FeSi2 (space group Fm-3m), +1% biaxial strain in the (111) plane, other dimensions held
functional: r2SCAN meta-GGA
softest optical mode frequency at q = 0 (negative if unstable): 293.3 cm-1

H4NBr phase III, ε_[100] = -0.75%, uniaxial
functional: HSE06+D3
computed minimum direct energy gap: 5.691 eV
strain energy: 0.048 meV per atom
uniaxial stress (tension positive): -0.179 GPa